DFT results

Q: What does r2SCAN ΔSCF on HSE06 geometries give for an O atom (bonded to 2 Si at 1.61 Å with an angle of 144°; 4.6 Å from the defect's centre; 4.7 Å into the amorphous SiO2 from the interface) at an O vacancy (charge 0; 4.0 Å into the amorphous SiO2 from the interface) in a stack of SiO2 on 4H-SiC(11-20) (remark: atoms' shifts narrowly missed their lab check; one small model of the interface)?
A: The core-level shift (CLS) of O 1s from its mean binding energy inside the pristine (defect-free) amorphous SiO2 is -0.12 eV.

Q: What does r2SCAN+rVV10 give for CO on amorphous Al2O3 with 7.2 OH/nm² (coverage 0.90 per nm², intact) (remark: one small patch, and a learned potential made the glass; the surface is metastable, as it has a lower form)?
A: The deformation energy of the surface is 0.12 eV, the adsorbate strain energy (distortion/interaction analysis) is 0.00 eV, the adsorbate-surface interaction energy E_int at the adsorbed geometry is -0.52 eV, the ΔEc,nl on adsorption (nonlocal dispersion term) is -0.11 eV, the ΔZPE_ads is 0.05 eV and the maximum harmonic frequency of the adsorbate is 2229 cm^-1.

Task: estimate the ωB97M-V//ωB97X-D3(BJ) result for the gas-phase dissociation Si(CH2SiMe3)F3 → SiF3 + CH2SiMe3 (remark: not checked against measurements).
Answer: bond dissociation energy at 0 K 4.50 eV

Task: estimate the r²SCAN result for diffusion of interstitial S in alpha-quartz SiO2 (path: the lowest for long-range travel along one line, charge 0) (remark: a rival form or path lies close; not checked against measurements).
Answer: pressure derivative of the migration barrier, dE_m/dP -6.6 Å3, rate of change of the diffusion barrier with equibiaxial tensile strain in the (001) plane -1 meV/%, lower limit over orientations of the slope of hopping barrier versus tensile strain, uniaxial loading along [100] -15 meV/% and upper limit over orientations of the slope of hopping barrier versus tensile strain, uniaxial loading along [100] 29 meV/%